1. SiNF (Pmn21): the RPA on parting layers (on PBEsol's orbitals, with r2SCAN+rVV10's spacing and relaxation) exfoliation energy per unit area at the RPA level 13.7 meV Å⁻²
2. AgAlP2Se6 (C2): the RPA on parting layers (on PBEsol's orbitals, with r2SCAN+D4's spacing and relaxation) exfoliation energy per unit area at the RPA level 14.9 meV Å⁻²
3. Bi1 La1 O1 S2 (No. 11): the RPA on parting layers (on PBEsol's orbitals, with r2SCAN+rVV10's spacing and relaxation) exfoliation energy per unit area at the RPA level 32.8 meV Å⁻²
4. I1 Se1 Y1 (No. 59): the RPA on parting layers (on PBEsol's orbitals, with r2SCAN+rVV10's spacing and relaxation) exfoliation energy per unit area at the RPA level 9.5 meV Å⁻²
5. PbCN2 (lead cyanamide) (No. 62): the RPA on parting layers (on PBEsol's orbitals, with r2SCAN+rVV10's spacing and relaxation) exfoliation energy per unit area at the RPA level 23.4 meV Å⁻²
6. Bi1 Cl6 Er1 (No. 38): the RPA on parting layers (on PBEsol's orbitals, with r2SCAN+rVV10's spacing and relaxation) exfoliation energy per unit area at the RPA level 12.6 meV Å⁻²
7. Tl2CO3 (C2/m): the RPA on parting layers (on PBEsol's orbitals, with r2SCAN+rVV10's spacing and relaxation) exfoliation energy per unit area at the RPA level 14.9 meV Å⁻²
8. 2H-tin disulfide (No. 164): the RPA on parting layers (on PBEsol's orbitals, with rev-vdW-DF2's spacing and relaxation) exfoliation energy per unit area at the RPA level 16.1 meV Å⁻²
9. Cl3 Li1 Zn1 (No. 36): the RPA on parting layers (on PBEsol's orbitals, with r2SCAN+rVV10's spacing and relaxation) exfoliation energy per unit area at the RPA level 9.2 meV Å⁻²
10. Al2 Mg2 S1 Se4 (No. 156): the RPA on parting layers (on PBEsol's orbitals, with r2SCAN+rVV10's spacing and relaxation) exfoliation energy per unit area at the RPA level 10.1 meV Å⁻²
11. α-molybdenum trioxide: the RPA on parting layers (on PBEsol's orbitals, with r2SCAN+D4's spacing and relaxation) exfoliation energy per unit area at the RPA level 20.4 meV Å⁻²
12. SnO (tin monoxide) (No. 63): the RPA on parting layers (on PBEsol's orbitals, with r2SCAN+rVV10's spacing and relaxation) exfoliation energy per unit area at the RPA level 23.3 meV Å⁻²
13. Ge1 Se2 Sn1 (No. 26): the RPA on parting layers (on PBEsol's orbitals, with r2SCAN+rVV10's spacing and relaxation) exfoliation energy per unit area at the RPA level 31.7 meV Å⁻²
14. B2 O6 Pb3 (No. 148): the RPA on parting layers (on PBEsol's orbitals, with r2SCAN+rVV10's spacing and relaxation) exfoliation energy per unit area at the RPA level 10.1 meV Å⁻²
15. As1 O3 Tl1 (No. 148): the RPA on parting layers (on PBEsol's orbitals, with r2SCAN+rVV10's spacing and relaxation) exfoliation energy per unit area at the RPA level 6.5 meV Å⁻²
16. orthorhombic sodium hydroxide: the RPA on parting layers (on PBEsol's orbitals, with r2SCAN+rVV10's spacing and relaxation) exfoliation energy per unit area at the RPA level 6.5 meV Å⁻²
17. PdSO3 (palladium sulfite) (No. 11): the RPA on parting layers (on PBEsol's orbitals, with r2SCAN+rVV10's spacing and relaxation) exfoliation energy per unit area at the RPA level 15.2 meV Å⁻²
18. Ba1 Bi2 O4 (No. 12): the RPA on parting layers (on PBEsol's orbitals, with r2SCAN+rVV10's spacing and relaxation) exfoliation energy per unit area at the RPA level 15.1 meV Å⁻²
19. I4 Li1 Y1 (No. 10): the RPA on parting layers (on PBEsol's orbitals, with r2SCAN+D4's spacing and relaxation) exfoliation energy per unit area at the RPA level 8.7 meV Å⁻²